{"compound": "P4 Ru6 Sc1", "space_group": "#187", "system": "wavelength: 633, thickness: 10", "method": "r2SCAN meta-GGA", "yellowness b*": -1, "chroma C*": 1, "share of sunlight that a flat surface absorbs [%]": 44, "transmittance of daylight through a film 10 nm thick [%]": 18, "width of the hyperbolic range of photon energy [eV]": 0.16, "contrast of the reflectance between polarisations at 633 nm [points]": 13}
{"compound": "Sn1 Y1 Zn1", "space_group": "#194", "system": "wavelength: 633, thickness: 10", "method": "r2SCAN+rVV10", "yellowness b*": 1, "chroma C*": 5, "share of sunlight that a flat surface absorbs [%]": 48, "transmittance of daylight through a film 10 nm thick [%]": 21, "width of the hyperbolic range of photon energy [eV]": 0.02, "contrast of the reflectance between polarisations at 633 nm [points]": 9}
{"compound": "Ti5Mo3", "space_group": "C2/m", "system": "wavelength: 555, thickness: 200", "method": "r2SCAN meta-GGA", "yellowness b*": 2, "chroma C*": 2, "share of sunlight that a flat surface absorbs [%]": 38, "transmittance of daylight through a film 200 nm thick [%]": 0.00, "width of the hyperbolic range of photon energy [eV]": 0.00, "contrast of the reflectance between polarisations at 555 nm [points]": 2}
{"compound": "PrSbTe", "space_group": "P4/nmm", "system": "wavelength: 555, thickness: 200", "method": "GGA-PBEsol", "yellowness b*": -6, "chroma C*": 9, "share of sunlight that a flat surface absorbs [%]": 51, "transmittance of daylight through a film 200 nm thick [%]": 0.00, "width of the hyperbolic range of photon energy [eV]": 0.25, "contrast of the reflectance between polarisations at 555 nm [points]": 1}
{"compound": "YHfNi", "space_group": "Cmcm", "system": "wavelength: 633, thickness: 10", "method": "r2SCAN+rVV10", "yellowness b*": 2, "chroma C*": 2, "share of sunlight that a flat surface absorbs [%]": 45, "transmittance of daylight through a film 10 nm thick [%]": 28, "width of the hyperbolic range of photon energy [eV]": 0.00, "contrast of the reflectance between polarisations at 633 nm [points]": 9}
{"compound": "TaNb2B2", "space_group": "P4/mbm", "system": "wavelength: 633, thickness: 10", "method": "r2SCAN meta-GGA", "yellowness b*": 2, "chroma C*": 2, "share of sunlight that a flat surface absorbs [%]": 43, "transmittance of daylight through a film 10 nm thick [%]": 19, "width of the hyperbolic range of photon energy [eV]": 0.00, "contrast of the reflectance between polarisations at 633 nm [points]": 9}
{"compound": "N1 Pd2 Zr4", "space_group": "#227", "system": "wavelength: 633, thickness: 10", "method": "r2SCAN meta-GGA", "yellowness b*": 3, "chroma C*": 8, "share of sunlight that a flat surface absorbs [%]": 47, "transmittance of daylight through a film 10 nm thick [%]": 34, "width of the hyperbolic range of photon energy [eV]": 0.00, "contrast of the reflectance between polarisations at 633 nm [points]": 0}
{"compound": "NiSi2", "space_group": "Fm-3m", "system": "wavelength: 555, thickness: 10", "method": "GGA-PBEsol", "yellowness b*": -9, "chroma C*": 9, "share of sunlight that a flat surface absorbs [%]": 45, "transmittance of daylight through a film 10 nm thick [%]": 19, "width of the hyperbolic range of photon energy [eV]": 0.00, "contrast of the reflectance between polarisations at 555 nm [points]": 0}
{"compound": "Ge3 Ni5", "space_group": "#15", "system": "wavelength: 250, thickness: 10", "method": "GGA-PBEsol", "yellowness b*": 10, "chroma C*": 10, "share of sunlight that a flat surface absorbs [%]": 42, "transmittance of daylight through a film 10 nm thick [%]": 35, "width of the hyperbolic range of photon energy [eV]": 0.00, "contrast of the reflectance between polarisations at 250 nm [points]": 1}
{"compound": "As1 Cu1 Te1", "space_group": "#62", "system": "wavelength: 2500, thickness: 10", "method": "r2SCAN+rVV10", "yellowness b*": 0.0, "chroma C*": 1, "share of sunlight that a flat surface absorbs [%]": 59, "transmittance of daylight through a film 10 nm thick [%]": 34, "width of the hyperbolic range of photon energy [eV]": 0.00, "contrast of the reflectance between polarisations at 2500 nm [points]": 25}
{"compound": "C3 Ta2 Zr1", "space_group": "#164", "system": "wavelength: 633, thickness: 10", "method": "GGA-PBEsol", "yellowness b*": 5, "chroma C*": 17, "share of sunlight that a flat surface absorbs [%]": 42, "transmittance of daylight through a film 10 nm thick [%]": 56, "width of the hyperbolic range of photon energy [eV]": 0.00, "contrast of the reflectance between polarisations at 633 nm [points]": 3}
{"compound": "N6 Sc1 Ti4", "space_group": "#63", "system": "wavelength: 5000, thickness: 10", "method": "r2SCAN meta-GGA", "yellowness b*": -8, "chroma C*": 8, "share of sunlight that a flat surface absorbs [%]": 65, "transmittance of daylight through a film 10 nm thick [%]": 56, "width of the hyperbolic range of photon energy [eV]": 0.36, "contrast of the reflectance between polarisations at 5000 nm [points]": 50}
{"compound": "Cu2Te3", "space_group": "Pmma", "system": "wavelength: 633, thickness: 10", "method": "r2SCAN meta-GGA", "yellowness b*": 8, "chroma C*": 9, "share of sunlight that a flat surface absorbs [%]": 50, "transmittance of daylight through a film 10 nm thick [%]": 36, "width of the hyperbolic range of photon energy [eV]": 0.00, "contrast of the reflectance between polarisations at 633 nm [points]": 12}
{"compound": "Ca1 Li1 Pb1", "space_group": "#187", "system": "wavelength: 633, thickness: 10", "method": "r2SCAN meta-GGA", "yellowness b*": -4, "chroma C*": 8, "share of sunlight that a flat surface absorbs [%]": 53, "transmittance of daylight through a film 10 nm thick [%]": 25, "width of the hyperbolic range of photon energy [eV]": 0.00, "contrast of the reflectance between polarisations at 633 nm [points]": 21}
{"compound": "Ba1 Os1 Si1", "space_group": "#129", "system": "wavelength: 633, thickness: 10", "method": "GGA-PBEsol", "yellowness b*": -8, "chroma C*": 8, "share of sunlight that a flat surface absorbs [%]": 56, "transmittance of daylight through a film 10 nm thick [%]": 41, "width of the hyperbolic range of photon energy [eV]": 0.00, "contrast of the reflectance between polarisations at 633 nm [points]": 3}
{"compound": "Ge1 Li2 Pd1", "space_group": "#216", "system": "wavelength: 633, thickness: 10", "method": "r2SCAN meta-GGA", "yellowness b*": 34, "chroma C*": 35, "share of sunlight that a flat surface absorbs [%]": 19, "transmittance of daylight through a film 10 nm thick [%]": 70, "width of the hyperbolic range of photon energy [eV]": 0.00, "contrast of the reflectance between polarisations at 633 nm [points]": 0}